{"compound": "amorphous oxide with a metal composition of In:Ga:Zn = 2:1:2", "system": "Ga atom (neighbours O at 1.80, 1.83, 1.86 and 1.89 Å; nearest metal Zn at 3.06 Å), no defects, quench #7", "method": "LAK ΔSCF on r2SCAN geometries", "remark": "not checked against measurements; a learned potential made the glass", "core-level Ga 2p binding-energy shift (relative to its element's mean in the defect-free film) [eV]": 0.11}
{"compound": "WO3", "space_group": "No. 14", "system": "interstitial Pt", "method": "DD-RSH-CAM", "remark": "a lower state may be missing; spin-orbit coupling matters here, and is left out; less sure for a partly filled d or f shell; the carriers may be the host's own; a charge may not be stable; this method missed its lab check", "transition level above valence band (+5/+4) [eV]": 1.22, "transition level below conduction band (+5/+4) [eV]": 2.64}
{"compound": "TS1 structure for attack of HF on Ga(OH)2(H2O)-OGa(OH)2(H2O) (a molecular model of Ga2O3) leading to Ga–O cleavage in water", "system": "3 further explicit waters, etchant at 1 mol/L, a path on which the metal first binds the new group; at this point: Ga-F forms", "method": "B3LYP-D4/C-PCM", "magnitude of the imaginary frequency [cm-1]": 91, "angle between the forming bond and the bond to the leaving group [degrees]": 80}
{"compound": "gaseous La(allyl)3", "system": "name: tris(allyl)lanthanum", "method": "binary-encounter-Bethe (BEB) theory on Hartree-Fock orbitals with an ωB97M-V threshold", "remark": "not checked against measurements", "total electron-impact ionization cross section at 8 eV [Å²]": 0.241, "total electron-impact ionization cross section at 10 eV [Å²]": 1.91, "total electron-impact ionization cross section at 12 eV [Å²]": 3.51, "total electron-impact ionization cross section at 15 eV [Å²]": 6.48, "total electron-impact ionization cross section at 20 eV [Å²]": 12.1, "total electron-impact ionization cross section at 30 eV [Å²]": 20.3}
{"compound": "bare AlN(10-10) surface", "system": "adsorbed product of the step N2H4 → NHNH2* + H* (N2H4 dissociates at a bond to H), areal coverage of 1.08 per square nanometer", "method": "r2SCAN on r2SCAN+rVV10 geometries", "remark": "the product may have lower forms", "shift of the vacuum level by the adsorbate (relative to the adsorbate-free surface) [eV]": -0.66}
{"compound": "amorphous oxide with a metal composition of In:Ga:Zn = 4:1:1", "system": "O atom (bonded to 4 In at 2.08 to 2.21 Å), no defects, quench #7", "method": "LAK on r2SCAN geometries", "remark": "such values missed their lab check; a learned potential made the glass", "quadrupole coupling C_Q of ¹⁷O [MHz]": -1.84}
{"compound": "oxygen vacancy (V_O) close to the interface of ZnO(11-20) with amorphous Al2O3", "system": "5.3 Å into the amorphous Al2O3 from interface 1, total charge +2, reaction: H in the O vacancy + H on a nearby anion → the vacancy + H2", "method": "r2SCAN + transition-state theory with a kT/h prefactor", "remark": "one path at one site in one model; not checked against measurements", "log10 of the zero-point-corrected reverse rate per second (at 125 °C)": 2.0, "log10 of the zero-point-corrected reverse rate per second (at 400 °C)": 6.7}
{"compound": "Rh(acac)3(ads) on Rh(100)", "system": "acac: acetylacetonate", "method": "rev-vdW-DF2", "shortest bond from adsorbate C to surface Rh [Å]": 2.08, "shortest bond from adsorbate O to surface Rh [Å]": 2.12, "longest C-C bond length within the adsorbate [Å]": 1.52, "longest Rh-O bond length within the adsorbate [Å]": 2.03, "longest C-O bond length within the adsorbate [Å]": 1.39}